{"formula": "hydroxylated α-Al2O3(0001) (15.3 bridging OH/nm²)", "case": "Pt atom (in a molecule with no bond to the surface; bonded to 8 C) of intact adsorbed Pt(MeCp)Me3, at a coverage of 0.73/nm²", "xc": "PBEsol ΔSCF on r2SCAN+rVV10 geometries", "remark": "not checked against measurements; less sure for a transition metal in a compound", "core-level Pt 4f7/2 binding-energy shift (relative to Pt bonded to 8 C in gaseous Pt(MeCp)Me3) [eV]": -0.76}